Calculated properties

interstitial Ag in phosphosilicate glass, one P to every eight Si, in charge state +1, E$_{F}$ = (E$_{VBM}$ + E$_{CBM}$)/2, averaged over the most favourable site per cell by r²SCAN+rVV10 on r²SCAN geometries (remark: not checked against measurements; the glass is a bond-switching model) -> solution energy with bulk silver as the reference state 1.20 eV, dissolution energy with respect to a free Ag atom -1.97 eV
extra W atom in organosilicate glass (SiCOH) whose bridges are one-quarter CH$_{2}$, in charge state +1, E$_{F}$ = (E$_{VBM}$ + E$_{CBM}$)/2, averaged over the most favourable site per cell by HSE06 on r²SCAN geometries (remark: not checked against measurements; the glass is a bond-switching model) -> dissolution energy with respect to a free W atom -1.98 eV
a-HfAl$_{2}$O$_{5}$, one Ar atom, lowest-energy site in one cell, centered 2.27 Å from the nearest atom of the pristine glass, shortest contact Ar–O 2.67 Å by r²SCAN on r²SCAN+rVV10 geometries (remark: not checked against measurements; a learned potential made the glass) -> incorporation energy E$_{inc}$ (free-gas reference, negative means bound) 1.38 eV
Ru$_{2}$Al$_{3}$ in I4/mmm, No. 139, substitutional palladium on the ruthenium site ($\mathrm{Pd_{Ru}}$), element-rich limits at μ$_{i}$ = μ$_{i}$(pure element) or where a vacancy formation energy reaches zero, other compounds neglected by PBEsol on r²SCAN geometries (remark: not checked against measurements) -> solution energy of Pd under Ru-rich conditions, relative to bulk Pd -0.50 eV, solution energy of Pd under Al-rich conditions, relative to bulk Pd -2.18 eV
NiSi$_{2}$ in Fm$\bar{3}$m, No. 225, nitrogen at an interstitial site ($\mathrm{N_{i}}$), lowest-energy site, N coordinated by 2 Si and 1 Ni, relative to gas-phase N$_{2}$ by r²SCAN+rVV10 on rescaled r²SCAN geometries (remark: not checked against measurements) -> dissolution energy neglecting zero-point vibrations 1.45 eV, ZPE-corrected solution energy (ZPE from r2SCAN) 1.49 eV
TaN in P$\bar{6}$2m, No. 189, substitutional palladium on the tantalum site ($\mathrm{Pd_{Ta}}$), lowest-energy inequivalent site by RPBE on r²SCAN geometries (remark: not checked against measurements; may not be converged with the cell's size) -> defect formation energy of dissolved Pd, chemical potentials fixed by bulk Pd and bulk Ta 3.45 eV
amorphous GeO$_{2}$ with one added Ni atom, in charge state -1, E$_{F}$ = (E$_{VBM}$ + E$_{CBM}$)/2, averaged over the most favourable site per cell by DD-PBE0 on r²SCAN geometries (remark: not checked against measurements; a learned potential made the glass; charge or spin leaves the guest in some cells; an electronic state is unsure) -> dissolution energy with respect to a free Ni atom 0.46 eV
Ta in Im$\bar{3}$m, No. 229, substitutional calcium impurity ($\mathrm{Ca_{Ta}}$) by RPBE on r²SCAN geometries (remark: not checked against measurements; may not be converged with the cell's size) -> E$_{sol}$(Ca) vs. bulk Ca 3.15 eV
amorphous CaMgSi2O6, one H2 molecule, at one cell's lowest site, centred 2.13 Å from the nearest atom of the undisturbed glass, closest contact H to O 2.17 Å by r²SCAN on r²SCAN+rVV10 geometries (remark: not checked against measurements; a learned potential made the glass; bonds of the glass change) -> incorporation energy E$_{inc}$ (free-gas reference, negative means bound) 0.13 eV
TaB2 in P6/mmm, O trapped at a vacancy of B, O next to 1 B, including the vacancy's formation, O taken from H2O with release of H2, removed B referred to the pure element by r²SCAN (remark: not checked against measurements; the real crystal is probably full of vacancies, unlike this ideal one) -> dissolution energy neglecting zero-point vibrations 2.82 eV, dissolution energy including zero-point vibrational energy 2.62 eV
amorphous silicon nitride with excess silicon and 13 at.% incorporated H (SiN:H, simulated as Si$_{52}$N$_{56}$H$_{16}$), one H2 molecule, min.-energy site, 1 cell, d(center–nearest atom) = 2.09 Å in pristine glass, min. contact d(H···H) = 2.10 Å by r²SCAN on r²SCAN+rVV10 geometries (remark: not checked against measurements; the glass is a bond-switching model) -> incorporation energy E$_{inc}$ (free-gas reference, negative means bound) 0.13 eV
a-Al$_{3}$O$_{3}$N, one triplet O2 molecule, lowest-energy site in one cell, centered 2.13 Å from the nearest atom of the pristine glass, shortest contact O–Al 2.28 Å by r²SCAN+rVV10 (remark: not checked against measurements; a learned potential made the glass; bonds of the glass change; the search can miss sites where the gas takes an electron or reacts; the gas is partly an ion, which semilocal DFT favours) -> incorporation energy E$_{inc}$ (free-gas reference, negative means bound) 1.29 eV, ZPE term in the dissolution energy 0.06 eV
Mo$_{3}$Al in Pm$\bar{3}$n, No. 223, substitutional vanadium on the aluminum site, element-rich limits at μ$_{i}$ = μ$_{i}$(pure element) or where a vacancy formation energy reaches zero, other compounds neglected by r²SCAN (remark: not checked against measurements) -> solution energy of V under Mo-rich conditions, relative to bulk V 0.19 eV, solution energy of V under Al-rich conditions, relative to bulk V 1.22 eV
ZrC in Fm$\bar{3}$m, No. 225, platinum at an interstitial site ($\mathrm{Pt_{i}}$) by r²SCAN (remark: not checked against measurements; it pushes an atom of C off its site) -> E$_{sol}$(Pt) vs. bulk Pt 5.82 eV
amorphous GeO$_{2}$ with one added Ir atom, in charge state -1, E$_{F}$ = (E$_{VBM}$ + E$_{CBM}$)/2, averaged over the most favourable site per cell by DD-PBE0 on r²SCAN geometries (remark: not checked against measurements; a learned potential made the glass) -> dissolution energy with respect to a free Ir atom -1.68 eV
TiSi$_{2}$ in Fddd, No. 70, substitutional scandium on the silicon site ($\mathrm{Sc_{Si}}$), element-rich limits at μ$_{i}$ = μ$_{i}$(pure element) or where a vacancy formation energy reaches zero, other compounds neglected by PBEsol on r²SCAN geometries (remark: not checked against measurements) -> solution energy of Sc under Ti-rich conditions, relative to bulk Sc 0.37 eV, solution energy of Sc under Si-rich conditions, relative to bulk Sc 1.38 eV